With r²SCAN with HSE06 band edges, we obtain for Cr on Li's site in Li3BS3 (space group Pnma) (site 8d at 0.17 0.51 0.6) (remark: further charges may be stable) a number of unpaired electrons per defect of charge +2 of 3, a number of unpaired electrons per defect of charge +1 of 4, a number of unpaired electrons per defect of charge 0 of 5 and a number of unpaired electrons per defect of charge -1 of 4.